Computed values

[DFT-r2SCAN] orthorhombic IrSSb (No. 29), (100) facet, 6.0 Å film: ionization potential = 5.02 eV
[PET-OMat-S (machine-learned potential)] triclinic iron cobalt palladium boride Fe3Co4PdB8 (No. 1): formation enthalpy = -0.27 eV atom⁻¹
[HISS] hexagonal BrHOSr (No. 186), (11-20) facet, 6.2 Å film: CBM depth below vacuum = 1.47 eV
[DFT-r2SCAN] LaIrGe (P213), (001) surface, 6.5 Å film: DOS within ~0.2 eV of EF = 0.677 states/eV per atom
[WC] rhombohedral Nb9S8Se (No. 160), far pair: DOS within ~0.4 eV of EF = 0.622 states/eV per atom
[DFT-r2SCAN] tetragonal Zr2Ni2Sn intermetallic (No. 136), (100) facet, 10.5 Å film: DOS within ~0.2 eV of EF = 0.696 states/eV per atom
[r2SCAN-L] Hf2Ta2Se7Te (Pm), neutral Se vacancy (site 3 of 7), 24-atom cell: DOS within ~0.4 eV of EF = 0.307 states/eV per atom
[DFT (LDA)] tetragonal Ti5In4 intermetallic (No. 139) (remark: doubtful: it includes the strain energy of another functional's geometry): formation enthalpy = -0.16 eV atom⁻¹
[PBEsol+DMFT] tetragonal praseodymium manganese silicide PrMnSi (No. 129) (remark: 4f levels left out): calculated band gap = 0.00 eV
[r2SCAN+D3(BJ)] monoclinic tantalum tungsten selenide Ta3WSe8 (No. 8), neutral Se vacancy (V(Se)) (site 8 of 8), 36-atom cell, from the pure elements: defect formation enthalpy ΔHf = 2.51 eV
[SG4] orthorhombic barium tantalum arsenide Ba2TaAs3 (No. 63), (100) facet, 19.2 Å film (remark: doubtful): DOS within ~0.2 eV of EF = 0.291 states/eV per atom
[rev-vdW-DF2] cubic Ni3Sn7 intermetallic (No. 229), neutral Sn on the Ni site (Sn(Ni)), 40-atom cell (remark: doubtful): DOS within ~0.4 eV of EF = 0.473 states/eV per atom